Calculated properties

Compound & Case & Functional & Remark & Barrier height from the separately adsorbed reactants [eV] \\
\hline
reaction Ir(Cp)* + O* → Ir* + cyclo[CH(O)CHCHCHCH]* on Ir(100) & - & RPBE//rev-vdW-DF2 & the saddle is only one stage's, and another may be higher; DFT didn't follow the whole path; the saddle is mainly another motion than the bond's breaking & 2.29 \\
reaction Ru(cymene)(chd)* + O* → Ru(cymene)* + cyclo[CH(O)CH2CH2CHCHCH]* on Ru(10-15) & chd: 1,3-cyclohexadiene, cymene: p-cymene & r²SCAN+rVV10//rev-vdW-DF2 & the same calculation in rev-vdW-DF2 missed its lab check; an adsorbate's ring lies on the surface, and has nearly left its metal; the barrier may be far too high, as the path may not begin at the reactant's lowest pose; only an estimate, as no saddle converged & 1.77 \\
step HI* + O* → OH* + I* on the (110) surface of tetragonal MoSi$_2$, Mo/Si-terminated & - & RPBE//rev-vdW-DF2 & - & 0.05 \\
the reaction Rh(cod)* + O* → Rh* + cyclo[CH(O)CH2CH2CHCHCH2CH2CH]* on Rh(100) & cod: 1,5-cyclooctadiene & rev-vdW-DF2 & this method missed its lab check; the saddle is only one stage's, and another may be higher; DFT didn't follow the whole path & 1.99 \\
step in which adsorbed NH$_3$ and adsorbed O react to give adsorbed NH$_2$ and adsorbed OH on Hf/N-terminated HfN(100) & - & r²SCAN+rVV10//rev-vdW-DF2 & the same calculation in rev-vdW-DF2 missed its lab check; a lower minimum lies just before the saddle; the top lies below the separated reactants or products & -0.50 \\
the reaction ZrHBr3* + H* → ZrBr3* + H2* on Al-terminated D023-ZrAl3(110) & - & rev-vdW-DF2 & this method missed its lab check; only an estimate, as no saddle converged & 1.44 \\
the reaction MoOF4* + Al* → MoOF3* + AlF* on Mo(110) precovered with 14.3 Al per nm² & 1.12 nm² cell & RPBE//rev-vdW-DF2 & an adsorbed state may be short-lived; it may split as it lands; the saddle has no imaginary mode on a rigid slab & 0.61 \\
reaction H2O* + O* → 2 OH* on Al/Cu-terminated θ-CuAl2(101) & - & optB88-vdW//rev-vdW-DF2 & the same calculation in rev-vdW-DF2 missed its lab check & 0.15 \\